Calculated properties

r²SCAN+rVV10 run on Al2Se2S (C2/m) finished: mean atoms-in-molecules (AIM) basin volume for Al = 5.7 Å3, mean atoms-in-molecules (AIM) basin volume for Se = 35.9 Å3, mean atoms-in-molecules (AIM) basin volume for S = 30.3 Å3
r²SCAN+rVV10 run on lanthanum gold telluride La3AuTe2 (No. 12) finished: mean atoms-in-molecules (AIM) basin volume for La = 24.3 Å3, mean atoms-in-molecules (AIM) basin volume for Au = 38.6 Å3, mean atoms-in-molecules (AIM) basin volume for Te = 42.0 Å3
r²SCAN+rVV10 run on C4H17B11 (No. 11) finished: mean atoms-in-molecules (AIM) basin volume for C = 9.6 Å3, mean atoms-in-molecules (AIM) basin volume for H = 9.5 Å3, mean atoms-in-molecules (AIM) basin volume for B = 6.1 Å3
DFT-r2SCAN run on AuVSe2 (P63/mmc) finished: mean atoms-in-molecules (AIM) basin volume for Au = 26.0 Å3, mean atoms-in-molecules (AIM) basin volume for V = 10.6 Å3, mean atoms-in-molecules (AIM) basin volume for Se = 23.4 Å3